Computed values

Crystal; Symmetry; Theory; Result
monoclinic Sc6NiGa3; P21/m; r2SCAN; formation energy -0.49 eV atom⁻¹
tetragonal Ru4Ga3Sn; P4/mmm; r2SCAN; "free-carrier plasma energy without interband screening 6.63 eV; lowest principal unscreened plasma frequency 6.37 eV; position of the lowest plasmon resonance 1.69 eV; transparency window width above the plasmon energy 0.00 eV; fraction of incident sunlight absorbed by an opaque specimen 41 %; visible transmittance T_vis at a film thickness of 10 nm 34 %"
monoclinic La6Ru2PdBr3; C2/m; r²SCAN+rVV10; "free-carrier plasma energy without interband screening 2.36 eV; lowest principal unscreened plasma frequency 0.77 eV; position of the lowest plasmon resonance 10.42 eV; fraction of incident sunlight absorbed by an opaque specimen 58 %; visible transmittance T_vis at a film thickness of 10 nm 40 %; width of the hyperbolic frequency range 0.01 eV"
orthorhombic Am2O(PO4)2; Cmce; r2SCAN; "formation energy relative to the convex hull 47 meV atom⁻¹; energy of cohesion 5.56 eV atom⁻¹; mass per unit volume 5.84 g/cm^3; formation energy per atom including spin-orbit coupling -2.786 eV atom⁻¹"
Sc2SbO; Pmmn; r2SCAN; "plasma frequency 3.39 eV; v_F,rms 4.43 ×10⁵ m/s; electrical resistivity times electron MFP 19.8 ×10⁻¹⁶ Ω m²; min. plasma freq. 0.89 eV; largest principal plasma frequency 4.19 eV; resistivity scaling figure of merit ρλ for the best axis 12.8 ×10⁻¹⁶ Ω m²"
cubic K6BaBr8; Fm-3m; r²SCAN with spin–orbit coupling; "spin splitting of the valence band 0.00 meV; valence-band spin-splitting coefficient α 0.00 eV Å; conduction-band spin splitting 0.00 meV; spin-splitting strength α in the conduction band 0.00 eV Å"
monoclinic In2ZrBr2Cl4; C2/m; HSE06; theoretical electronic band gap 3.08 eV
Sr2PdSi2; C2/m; r2SCAN; "elastic constant C11 73.5 GPa; elastic constant C12 42.0 GPa; elastic constant C13 33.0 GPa; elastic constant C22 84.9 GPa; elastic constant C23 45.1 GPa; elastic constant C33 101 GPa"
triclinic C20H12Cd3N14S6; P-1; r²SCAN+rVV10 shifted to the HSE06 gap; "zero-frequency electronic refractive index 1.88; ε_inf 3.55; real refractive index (589 nm) 1.95; Δn (long-wavelength limit) 0.450; optical anisotropy Δn (589 nm) 0.513; Abbe value 18"
orthorhombic LiLaCe2N4; Cmcm; r2SCAN; "Pugh ratio (K/G) 2.22; longitudinal sound velocity v_L 5.64 km/s; speed of sound (transverse waves) 2.99 km/s; v_m 3.34 km/s; Debye temperature (Θ_D) 405 K; minimum lattice thermal conductivity κ_min 1.1 W/m·K"
CsAcSnS4; P21/m; r²SCAN+rVV10; "hole effective mass along the b axis 0.29 mₑ; hole effective mass along a 4.0 mₑ; hole effective mass perpendicular to the ab plane 26 mₑ"
hexagonal YZrNi4Ga2; P-6m2; r2SCAN; theoretical electronic band gap 0.00 eV
tetragonal CeMn(AsO4)2; I-4m2; r²SCAN+U; formation energy -2.17 eV atom⁻¹
orthorhombic Mg(NH3)2Cl2; Imma; r²SCAN+rVV10; "formation energy relative to the convex hull 0.0 meV atom⁻¹; energy of cohesion 3.52 eV atom⁻¹; mass per unit volume 1.77 g/cm^3"
monoclinic NbS; Cm; r2SCAN; "Re ε_r at 633 nm wavelength 11; absorptive part ε_2 of the complex permittivity for 633 nm light 22"
MgAu6Zn5; Cmmm; r2SCAN; atomic volume 15.9 Å^3/atom
monoclinic MnTiVS4; Cm; r2SCAN; "logarithmic volume derivative of the magnetic moment 0.50; bulk modulus 73.2 GPa"
Yb2(C3H2O6)3·6H2O; R32; r²SCAN+rVV10; "2p orbital population per C atom (occupied states) 1.8; barycentre of the filled part of the C 2p band referenced to the valence band edge E_v -6.15 eV; 2p orbital population per O atom (occupied states) 4.7; barycentre of the filled part of the O 2p band referenced to the valence band edge E_v -3.69 eV"
rhombohedral PtCuZn6; R-3m; r2SCAN; "plasma frequency 8.34 eV; v_F,rms 12.9 ×10⁵ m/s; electrical resistivity times electron MFP 9.21 ×10⁻¹⁶ Ω m²; min. plasma freq. 7.93 eV; largest principal plasma frequency 8.54 eV; resistivity scaling figure of merit ρλ for the best axis 8.82 ×10⁻¹⁶ Ω m²"
Y3AuZn; Cmcm; r2SCAN; formation energy -0.51 eV atom⁻¹
orthorhombic GdY2Rh2PdTl3; Amm2; r2SCAN; "mean Bader basin volume V_Bader of Gd 17.8 Å3; mean Bader basin volume V_Bader of Y 15.8 Å3; mean Bader basin volume V_Bader of Rh 25.5 Å3; mean Bader basin volume V_Bader of Pd 20.5 Å3; mean Bader basin volume V_Bader of Tl 25.2 Å3"
orthorhombic Ba2MgS3; Pnma; HSE06; theoretical electronic band gap 3.18 eV
NaLi2PuCl6; R3; HSE06; theoretical electronic band gap 3.75 eV
monoclinic NiAuSb4; P21/c; r2SCAN; worst-axis resistivity scaling figure of merit ρ_0 × λ 17.8 ×10⁻¹⁶ Ω m²